According to r2SCAN meta-GGA, orthorhombic InGa₂N₃ (C222₁) has a volumetric mass density of 6.480 g/cm^3, a mean nearest-neighbour distance of 1.987 Å, a lattice parameter a of 4.684 Å, a b-axis lattice constant of 13.90 Å and a unit-cell parameter c of 4.665 Å.
According to DFT (PBE), trigonal TaW₃N₄ (P3̄m1) has a volumetric mass density of 15.72 g/cm^3, a mean nearest-neighbour distance of 2.183 Å, a lattice parameter a of 2.869 Å, a unit-cell parameter c of 11.69 Å and an avg. NN distance at the W site (6 neighbors) of 2.186 Å.
According to DFT-LDA, rock-salt TiC (Fm-3m) has a volumetric mass density of 5.125 g/cm^3, a mean nearest-neighbour distance of 2.133 Å, a lattice parameter a of 4.265 Å and an avg. NN distance at the Ti site (6 neighbors) of 2.133 Å. Measurements on it find a density of 4.9 g/cm³ (cubic) and a = 4.329 Å (NaCl (B1) type, stoichiometric composition).
According to DFT (PBEsol), tetragonal Mn₃Zn (I4/mmm) (remark: doubtful) has a volumetric mass density of 8.089 g/cm^3.
According to DFT (PBEsol), Zn3SeTe2 (P3m1) has a volumetric mass density of 5.639 g/cm^3, a mean nearest-neighbour distance of 2.531 Å, a lattice parameter a of 4.193 Å, a unit-cell parameter c of 20.51 Å and an avg. NN distance at the Zn site (4 neighbors) of 2.568 Å.
At the PBE+D3(BJ) level, trigonal ordered ReS₀.₅Se₁.₅ (P3m1) shows a volumetric mass density of 9.708 g/cm^3, a mean nearest-neighbour distance of 2.482 Å, a lattice parameter a of 3.159 Å, a unit-cell parameter c of 12.69 Å and an avg. NN distance at the Re site (6 neighbors) of 2.501 Å.
According to DFT (PBEsol), B2 TiOs (Pm3̄m) has a volumetric mass density of 13.79 g/cm^3, a mean nearest-neighbour distance of 2.651 Å, a lattice parameter a of 3.061 Å and an avg. NN distance at the Ti site (8 neighbors) of 2.651 Å. In the lab, it shows a = 3.077 Å (B2).
At the PBE+D3(BJ) level, trigonal HfReS₂Se₂ (P3m1) shows a volumetric mass density of 7.915 g/cm^3, a mean nearest-neighbour distance of 2.508 Å, a lattice parameter a of 3.432 Å, a unit-cell parameter c of 12.07 Å and an avg. NN distance at the Hf site (6 neighbors) of 2.586 Å.